Computed values

Crystal & Space group & System & Functional & Result \\
\hline
Ir₂Pd (100) & I4/mmm & film thickness 4.1 Å & PBE & mean nearest-neighbour distance 2.583 Å; distance between the top and bottom atomic planes of the slab 2.856 Å; min. internuclear distance 2.448 Å \\
silver(I) chloride (AgCl) & P6₃mc & (101̄0)-oriented surface, film thickness 10.9 Å & PBEsol & mean nearest-neighbour distance 2.487 Å; distance between the top and bottom atomic planes of the slab 8.293 Å; min. internuclear distance 2.449 Å \\
rock-salt SnTe & Fm-3m & (110) surface, 6.8 Å film & r²SCAN & mean nearest-neighbour distance 3.097 Å; distance between the top and bottom atomic planes of the slab 4.300 Å; min. internuclear distance 3.079 Å \\
InN₅Sc₂Y₂ (100) & C2/m & film thickness 19.2 Å & PBE & mean nearest-neighbour distance 2.234 Å; distance between the top and bottom atomic planes of the slab 17.83 Å; min. internuclear distance 2.016 Å \\
Si₄TaTi (110) & F222 & film thickness 4.1 Å & r²SCAN & mean nearest-neighbour distance 2.496 Å; distance between the top and bottom atomic planes of the slab 2.320 Å; min. internuclear distance 2.452 Å \\
Fe₃Pt & - & (111)-oriented film, approximately 9 Å thick, with Mn on the outermost Fe sites & PBE & mean nearest-neighbour distance 2.625 Å; height difference Δz between the highest and lowest atoms 6.700 Å; first-neighbor distance from a substitutional site to the film's host atoms 2.642 Å \\
perovskite O₃TiY (001) & - & film thickness 5.2 Å & LDA & mean nearest-neighbour distance 1.963 Å; distance between the top and bottom atomic planes of the slab 4.148 Å; min. internuclear distance 1.837 Å \\
InTe & - & (110) film, about 11 Å thick, with Ge for the outermost In & PBE & mean nearest-neighbour distance 2.962 Å; height difference Δz between the highest and lowest atoms 8.559 Å; first-neighbor distance from a substitutional site to the film's host atoms 2.858 Å \\